DFT results

α-cristobalite SiO2(101) with 4.9 single silanols per nm², etch step (*CH2)(*O)2SiF + HCl(g) → (*CH2)(*O)SiClF + *OH (HCl breaking the Si-O back bond; CH2 in place of one of the site's O neighbours), 1.63 nm² cell
functional: r²SCAN+rVV10
remark: so low a frequency is only rough
lower bound on the magnitude of the TS imaginary frequency: 122 cm⁻¹

dimerized Si(100)-(2×1) with one terminal Si-H bond per dimer atom, etch step (*Si)2(*SiH)SiH + I(g) → (*Si)2(*SiH)Si• + HI(g) (I• taking H), 1.18 nm² cell
functional: r²SCAN+rVV10
remark: the saddle covers only part of the step; so low a frequency is only rough
lower bound on the magnitude of the TS imaginary frequency: 35 cm⁻¹

(0001) face of beta-Si₃N₄ bearing 6.0 chlorine atoms and 6.0 NH groups per square nanometer, etch step (*N)2(*NH)SiCl + HF(g) + NH3(g) → (*N)2(*NH)SiF + HCl(g) + NH3(g) (HF replacing Cl, with NH3 as the proton's relay), 1.50 nm² cell
functional: r²SCAN+rVV10
remark: the saddle covers only a later part of the step; so low a frequency is only rough
lower bound on the magnitude of the TS imaginary frequency: 92 cm⁻¹

Ge(100)-(2×1), with one Cl on each dimer atom, etch step (*Ge)2(*GeCl)GeCl + HF(g) → (*Ge)2GeClF + *GeHCl (HF breaking the Ge-Ge dimer bond), 1.28 nm² cell
functional: r²SCAN+rVV10
remark: so low a frequency is only rough
lower bound on the magnitude of the TS imaginary frequency: 171 cm⁻¹